Simulation summary

When the neutral Vac_Ni defect (12-fold site) in CeNi9Si2 (I41/amd) (24-site supercell, all Δμ = 0 relative to the elemental phases) is calculated with hybrid DFT (HSE06) (remark: doubtful: it includes the strain energy of another functional's geometry), the defect formation energy is 1.70 eV.
When RuCo3Cu4Au (Imm2) is calculated with DFT (r2SCAN), the theoretical density is 10.82 g/cm3, the average distance from each atom to its closest neighbor is 2.508 Å, the length of lattice vector a is 3.717 Å, the unit-cell parameter b is 7.701 Å, the c lattice constant is 7.813 Å and the mean separation ⟨d⟩ between gold and its 12 closest neighbors is 2.637 Å.
We ran DFT (PBEsol) on the neutral Ru_Pt defect in Ru3Pt2 (I4/mmm) (25-atom supercell) and found that its density of states N(E) averaged over approximately E_F ± 0.4 eV is 1.027 states/eV per atom.
We ran hybrid DFT (HSE06) on the (001) surface of Ti3W (Cmcm) (6.6 Å film) and found that its calculated band gap is 0.00 eV.
We ran PET-OMAD-S (machine-learned potential) on the neutral Vac_Sr defect in Sr2Cu4AsSb3 (P-4m2) (30-site supercell, all Δμ = 0 relative to the elemental phases) and found that its defect formation energy is 3.37 eV.
We ran DFT (PBEsol) on a (1 1 0)-oriented Ca4YSe5 surface (I4/m) (slab thickness = 13.0 Å) and found that its density of states N(E) averaged over approximately E_F ± 0.2 eV is 0.247 states/eV per atom.
We ran hybrid DFT (HSE06) on a (1 1 0)-oriented NbRhCoGa surface (F-43m) (slab thickness = 8.6 Å) and found that its net spin moment is 0.26 Bohr magnetons per atom.
When a (0 0 1)-oriented FeCo6Ni5 surface (Immm) (slab thickness = 10.3 Å) is calculated with DFT (PBEsol), the net spin moment is 1.36 Bohr magnetons per atom.